amorphous InGaZnO₄ with a low mass density of 5.53 g cm⁻³, In atom (bonded to 6 O; 3.46 Å from the defect) at interstitial H (charge +1; as a hydroxyl; nearest metals Ga at 2.4 Å, Ga at 2.5 Å, In at 2.7 Å, Ga at 2.8 Å and In at 3.5 Å)
functional: DFT-r2SCAN
remark: such values missed their lab check, which had only other elements; a learned potential made the glass; the sign means little, as η is near 1
quadrupole coupling C_Q of ¹¹⁵In: -142 MHz
field-gradient asymmetry η: 0.92